Simulation summary

Q: What does BEEF-vdW on rev-vdW-DF2 geometries give for an ordered monolayer of the alkyne C20H38 (R-C≡CH → RCC* + ½ H2, R = octadecyl) on pristine (0001) facet of Co (areal density 5.44 nm⁻², 2-molecule supercell) (remark: not checked against measurements; uncertain by about 0.2 μB)?
A: The change in the ferromagnetic slab's spin moment on coating is -1.2 μB per molecule.